Simulation summary

r²SCAN gives orthorhombic Y4GeCSb (Cmcm) an yttrium 4d density of states at the Fermi energy per eV per yttrium atom of 0.84, a germanium 4s density of states at the Fermi energy per eV per germanium atom of 0.009, a germanium 4p density of states at the Fermi energy per eV per germanium atom of 0.10, a carbon 2p density of states at the Fermi energy per eV per carbon atom of 0.080, an antimony 5s density of states at the Fermi energy per eV per antimony atom of 0.009 and an antimony 5p density of states at the Fermi energy per eV per antimony atom of 0.053.
r2SCAN+rVV10 predicts that tetragonal GdCsTe4 (P4/nbm) has a band center ε_5s − E_VBM of occupied Te states of -11.36 eV, a number of electrons in occupied 5p states per Te atom of 4.4 and a band center ε_5p − E_VBM of occupied Te states of -2.85 eV.